triclinic Ra2Rh3O8 (P-1) by r2SCAN shifted to the HSE06 gap => refractive index n at 34° from [010] (λ = 589 nm) 2.26, principal index of refraction at λ = 589 nm with vibration direction 10° from c 1.95, refractive index at 589 nm in a direction 27° from the a axis 3.45
Mg(H2SO4)2(HSO4)2 (P21/c) by r2SCAN+rVV10 => dNN(H–O) 1.00 Å, dNN(S–O) 1.44 Å, dNN(Mg–O) 2.02 Å
NbSbTe4 (Cmc21) by r2SCAN+rVV10 => dNN(Nb–Te) 2.87 Å, dNN(Sb–Te) 2.90 Å
orthorhombic CsCuCdS2 (Cmme) by r2SCAN+rVV10 => S 3p orbital occupancy per atom 5.2, mean energy of the filled sulfur 3p states measured from the valence band edge -2.45 eV